| compound | system | method | remark | result |
|---|---|---|---|---|
| α-cristobalite SiO2(101) with 4.9 single silanols per nm² | band of the antisymmetric Hf-Cl stretch of Cl bonded to Hf (one mode per cell) at the reacting site after the step Ga-O-H* + HfCl4 → Ga-O-HfCl3* + HCl (earlier: GaMe3 binds at O-H and loses Me as CH4, then H2O replaces the grafted group's Me with OH, releasing CH4 (twice)), 1.6 nm² cell | rev-vdW-DF2 | the product may have lower forms | average length of the stretching bonds 2.373 Å |
| Hf on Si's site near the interface of HfO2 on Si(001) | 8.1 Å into the Si from interface 2, the lower (001) face of Si against HfO2, at a site bonded to 4 Si | hybrid DFT (HSE06) | one site in one model; one charge is only metastable; includes a wider rearrangement of the stack; its depth differs with its charge | (+2/0) charge transition level above the Si VBM -0.11 eV; depth of the (+2/0) transition level below the Si conduction band edge 1.24 eV; +2/0 CTL referenced to the VBM of amorphous HfO₂ 2.66 eV; CTL (+2/0) depth below the a-HfO₂ CBM 2.89 eV; (+1/0) charge transition level above the Si VBM -0.37 eV; depth of the (+1/0) transition level below the Si conduction band edge 1.49 eV |